Task: estimate the r2SCAN result for B2 NiTi (space group Pm-3m) (at 16 GPa).
Answer: D(E) averaged from about 0.2 eV below to about 0.2 eV above E_F 1.183 states/eV per atom and average Fermi velocity 3.856 10⁵ m/s

Q: What does PBEsol+D3(BJ) give for rhombohedral COSe (space group R3m)?
A: The volume is 21 Å^3/atom.

Q: What does PBEsol give for tetragonal SrAg2CuF8 (space group I-4)?
A: The volume is 13 Å^3/atom.

Task: estimate the r2SCAN result for GaAl4N2As3 (space group I-4m2).
Answer: bulk modulus K 108 GPa